Compound & Space group & Functional & Result \\
\hline
Bi24Cu7FeO48 & #5 & r2SCAN+U & volume per atom 15.3 A^3/atom \\
BaThP2 & #166 & DFT (r2SCAN) & ΔEf -1.59 eV per atom \\
Sr3Ge7Si5O27 & #1 & hybrid DFT (HSE06) & ΔEf -2.38 eV per atom \\
AgIn3As2S2 & #115 & HSE06+D3 & magnetization M 0.00 μ_B/atom \\
LiTi5O8 & #12 & DFT (r2SCAN) & volume per atom 10.5 A^3/atom \\
Be3Nb2N4 & #194 & DFT (r2SCAN) & ΔEf -1.17 eV per atom \\
KNaSn2O3 & #198 & hybrid DFT (HSE06) & computed Eg^dir 1.46 eV; computed band gap with SOC 1.32 eV \\
Si2BP & I-42d & r2SCAN+rVV10 & volume per atom 15.1 A^3/atom \\
Zr2SiAs3 & #115 & r2SCAN+rVV10 & calculated density 6.55 g/cm3; cohesive energy 5.26 eV per atom; N(EF) 0.256 per eV per atom \\
Mg14SnTe16 & #8 & r2SCAN+rVV10 & calculated density 3.96 g/cm3; energy above the lowest-energy combination of other phases 45 meV per atom; cohesive energy 3.13 eV per atom \\
Ag2BeSiSe2S2 & #7 & r2SCAN+rVV10 & G-modulus 22 GPa; Young's modulus (Y) 59 GPa \\
CuP15 & #14 & DFT (r2SCAN) & B0 18 GPa \\